DFT results

Within r2SCAN, a neutral O vacancy in Ca2BiScO6 (space group P21/c) (site 4e at 0.36 0.2 0.06, O-rich) is found to have an unrelaxed formation energy E_f of 4.25 eV and a ΔM_tot of 0.0 Bohr magnetons.
HfS2 (space group R-3m) was studied in r²SCAN+rVV10, where its ionisation energy I of the free-standing layer equals 6.71 eV, its depth of the monolayer conduction band minimum below the vacuum level equals 5.08 eV, its overall nucleus-to-nucleus thickness of the 2D sheet equals 2.87 Å, its layer strain upon isolation from the bulk equals 0.0 %, its interlayer spacing in the crystal equals 5.94 Å and its closest atomic contact between neighboring layers equals 3.66 Å.
Within r2SCAN, the Cr5Si3B (10-10) surface (space group P6_3/mcm, #193) (outermost layer Si, subsurface Cr) is found to have a surface energy of 2.33 J m-2.
the PrRh2P2 (001) surface (space group P4/nmm, #129) (outermost layer half a plane of P, subsurface Pr and, on the other side, outermost layer half a plane of P, subsurface 2 Rh) was studied in r2SCAN, where its mean specific surface energy equals 1.45 J m-2 and its isotropic part of the mean tensile surface stress equals -0.1 N/m.
An aluminum-on-zinc substitution (Al_{Zn}) in ZnTaO3F (space group P-1, #2) (optimal growth conditions for forming the defect) was studied in r²SCAN with HSE06 band edges (remark: further charges may be stable), where its charge-state +1 formation energy (EF at the VB maximum) equals -2.86 eV and its charge-state 0 formation energy (EF at the VB maximum) equals 1.97 eV.
the HfRh4Zn2Ga (101) surface (space group P4/mmm, #123) (outermost layer 2 Zn, subsurface Rh and, on the other side, outermost layer Rh, subsurface Rh and HfGa) was studied in r2SCAN, where its mean specific surface energy equals 2.36 J m-2 and its isotropic part of the mean tensile surface stress equals 1.7 N/m.
A germanium antisite on the tellurium site (Ge_{Te}) in rhombohedral germanium(II) telluride (optimal growth conditions for forming the defect) was studied in r²SCAN+rVV10 with HSE06 band edges (remark: further charges may be stable), where its charge-state 0 formation energy (EF at the VB maximum) equals 1.39 eV, its charge-state -1 formation energy (EF at the VB maximum) equals 1.39 eV and its charge-state -2 formation energy (EF at the VB maximum) equals 1.39 eV.
The complex formed by the aluminum vacancy and the oxygen vacancy (V_{Al}–V_{O}) in rhombohedral perovskite lanthanum aluminium oxide was studied in r2SCAN (remark: the host may rearrange around v_Al–v_O(+1)), where its metastable (1+/0) level relative to the valence band maximum equals 0.19 eV.
The hydrogen interstitial (H_{i}) in triclinic bismuth orthoniobate (optimal growth conditions for forming the defect) was studied in r²SCAN with HSE06 band edges (remark: further charges may be stable), where its ΔHf (EF = E_VBM + Eg/2) equals 0.27 eV.
Within r²SCAN with HSE06 band edges, O vacancy in MgHf2O5 (space group Cmcm) (site 8f at 0 0.05 0.11, in the growth that favours it most) (remark: further charges may be stable) is found to have a charge-state +2 formation energy (EF at the VB maximum) of -6.60 eV, a charge-state +1 formation energy (EF at the VB maximum) of -3.04 eV, a charge-state 0 formation energy (EF at the VB maximum) of 1.29 eV, a charge-state -1 formation energy (EF at the VB maximum) of 7.12 eV and a charge-state -2 formation energy (EF at the VB maximum) of 13.18 eV.
Within r2SCAN, the magnesium pyrovanadate (011) surface (space group C2/c, #15) (outermost layer 2 O, subsurface O) is found to have an occupied surface-state energy relative to the VBM of 0.31 eV and an isotropic surface stress f (tensile positive) of 0.6 N/m.
A random substitutional alloy of Hf0.25Ti0.75Si (space group Pnma, #62) was studied in r2SCAN, where its mixing energy equals 17.1 meV/atom, its mixing enthalpy interaction parameter equals 0.182 eV per shared site, its theoretical density equals 5.88 g/cm3 and its relative volume deviation from Vegard's law equals 0.5 %.